{"formula": "uncovered (111) face of CoSi2 with a terminal silicon–cobalt–silicon trilayer", "case": "N atom (bonded to H, and to 3 Si of the surface) of intact adsorbed NH, coverage 0.91 per nm²", "xc": "PBEsol ΔSCF on r²SCAN+rVV10 geometries", "remark": "not checked against measurements; a bond of the surface opens", "shift in N 1s core ionisation energy (binding energy plus adsorbate-free surface work function) relative to nitrogen attached to 3 H in NH3 gas [eV]": -1.99}
{"formula": "hydroxylated α-Al2O3(0001) (15.3 bridging OH/nm²)", "case": "N atom (in C4H12NSi; bonded to H, C and Si; accepting an H bond from O) of the adsorbed product of the step O-H* + SiH2(NHtBu)2 → O-SiH2(NHtBu)* + tBuNH2, coverage 0.73 per nm²", "xc": "PBEsol ΔSCF on r²SCAN+rVV10 geometries", "remark": "not checked against measurements; the product may have lower forms", "core-level N 1s binding-energy shift (relative to N bonded to H, C and Si in gaseous SiH2(NHtBu)2) [eV]": -0.87}
{"formula": "amorphous HfO2 with 6.7 OH groups/nm²", "case": "N atom (bonded to N, and to Hf of the surface) of intact adsorbed N2O, coverage 0.84 per nm²", "xc": "r²SCAN ΔSCF on r²SCAN+rVV10 geometries", "remark": "not checked against measurements; one small patch, and a learned potential made the glass; less sure, as electrons probably drifted into a level that the hole pulls down", "N 1s core-level shift (CLS) from N bonded to N in the free N2O molecule [eV]": -1.91, "screening contribution to the N 1s binding energy shift vs. N bonded to N in gaseous N2O [eV]": -2.20}
{"formula": "beta-N4Si3", "sg": "No. 176", "case": "substitutional Ta impurity at the Si site, charge +1, atom: N with 2 Si at 1.75 Å and 1 Ta at 1.92 Å, 1.9 Å from the defect", "xc": "PBEsol ΔSCF on r²SCAN geometries", "remark": "such values missed their lab check", "N 1s BE shift referenced to the same crystallographic site in the pristine host [eV]": 0.68, "N 1s BE shift referenced to the mean over N sites in the pristine host [eV]": 0.78}
{"formula": "Si3N4 on the polar planes of Al0.25Ga0.75N", "case": "N atom (bonded to 2 Si at 1.69 to 1.70 Å and 1 Ga at 1.92 Å; 1.1 Å into the amorphous Si3N4 from the interface at the metal face (0001) of Al0.25Ga0.75N) in a stack", "xc": "PBEsol ΔSCF on HSE06 geometries", "remark": "atoms' shifts narrowly missed their lab check; one small model of the interface; includes this model's interface dipole", "EB − ⟨EB⟩ for N 1s (average taken inside the Al0.25Ga0.75N) [eV]": -0.38, "initial-state ΔBE(N 1s) vs. mean line in the Al0.25Ga0.75N interior [eV]": -0.87, "final-state part of the N 1s CLS (vs. Al0.25Ga0.75N interior mean) [eV]": 0.49}
{"formula": "wurtzite AlN", "sg": "P63mc", "case": "interstitial N next to interstitial N, charge 0, atom: N with 4 Al at 1.79 to 1.97 Å, 2.4 Å from the defect", "xc": "PBEsol ΔSCF on r²SCAN geometries", "remark": "such values missed their lab check", "N 1s binding energy shift with respect to the pristine bulk [eV]": -0.52}
{"formula": "(2×2)-O_fcc/Ir(111) at θ_O = 0.25", "case": "N atom (bonded to 2 C and Zr; N-C 1.37 to 1.45 Å, N-Zr 2.15 Å; one of 2 alike) of intact adsorbed ZrCp(NMe2)3, coverage 0.98 per nm²", "xc": "r²SCAN ΔSCF on r²SCAN+rVV10 geometries", "remark": "not checked against measurements", "N 1s CLS vs. N bonded to 2 C and Zr in gaseous tris(dimethylamido)cyclopentadienylzirconium(IV), aligned to the vacuum level by adding the adsorbate-free slab's work function [eV]": 0.14, "initial-state part of the N 1s shift (relative to N bonded to 2 C and Zr in gaseous ZrCp(NMe2)3, after adding the adsorbate-free surface's work function) [eV]": 2.43, "final-state (screening) part of the N 1s shift (relative to N bonded to 2 C and Zr in gaseous ZrCp(NMe2)3, after adding the adsorbate-free surface's work function) [eV]": -2.29}
{"formula": "Si3N4/Si(111) stack", "case": "N atom (bonded to 1 H at 1.02 Å and 2 Si at 1.70 to 1.73 Å; 0.9 Å into the amorphous Si3N4 from the interface) in a stack", "xc": "PBEsol ΔSCF on HSE06 geometries", "remark": "atoms' shifts narrowly missed their lab check; one small model of the interface", "ΔBE(N 1s) vs. the amorphous Si3N4 interior mean [eV]": -0.45, "initial-state (IS) term of the N 1s core-level shift (CLS) with the mean line inside the amorphous Si3N4 taken as zero [eV]": -0.27, "ΔBE(N 1s) from final-state screening (vs. a-Si3N4 interior average) [eV]": -0.18}
{"formula": "amorphous SiO2 with 4.1 OH groups/nm²", "case": "N atom (in C6H20AlN3; bonded to H, 2 C and Al; donating an H bond to O) of reacted Al(NMe2)3 (turned into C6H20AlN3 (with H2 from the slab, on O)), coverage 0.69 per nm²", "xc": "HSE06 ΔSCF on r²SCAN+rVV10 geometries", "remark": "not checked against measurements; one small patch, and a learned potential made the glass; the surface is metastable, as it has a lower form; other products may be lower", "N 1s core-level shift (CLS) with respect to nitrogen bonded to 2 C and one Al in the free tris(dimethylamido)aluminium molecule [eV]": 2.71}
{"formula": "SiO2 on the polar planes of Al0.25Ga0.75N", "case": "N atom (bonded to 1 Al at 1.88 Å and 3 Ga at 1.91 to 2.03 Å; 0.8 Å into the Al0.25Ga0.75N from the interface at the N face (000-1) of Al0.25Ga0.75N) in a stack", "xc": "r²SCAN ΔSCF on HSE06 geometries", "remark": "atoms' shifts narrowly missed their lab check; one small model of the interface", "EB − ⟨EB⟩ for N 1s (average taken inside the Al0.25Ga0.75N) [eV]": -0.02}
{"formula": "amorphous Ta2O5 with 4.7 OH groups/nm²", "case": "N atom (in C6H18N3Ti; bonded to 2 C and Ti; accepting an H bond from O; one of 3 alike) of the adsorbed product of the step O-H* + Ti(NMe2)4 → O-Ti(NMe2)3* + HNMe2, coverage 0.79 per nm²", "xc": "PBEsol ΔSCF on r²SCAN+rVV10 geometries", "remark": "not checked against measurements; one small patch, and a learned potential made the glass; the surface is metastable, as it has a lower form; the product may have lower forms", "N 1s binding energy minus that of N bonded to 2 C and Ti in gas-phase Ti(NMe2)4 [eV]": -0.53}
{"formula": "Ru(0001) (clean surface)", "case": "N atom (bonded to C and N, and to Ru of the surface) of intact adsorbed 1,2,4-triazole, coverage 0.99 per nm²", "xc": "r²SCAN ΔSCF on r²SCAN+rVV10 geometries", "remark": "not checked against measurements", "core-level N 1s binding-energy shift (relative to N bonded to C and N in gaseous triazole, after adding the adsorbate-free surface's work function) [eV]": -1.87, "initial-state part of the N 1s shift (relative to N bonded to C and N in gaseous triazole, after adding the adsorbate-free surface's work function) [eV]": 1.70, "final-state (screening) part of the N 1s shift (relative to N bonded to C and N in gaseous triazole, after adding the adsorbate-free surface's work function) [eV]": -3.57}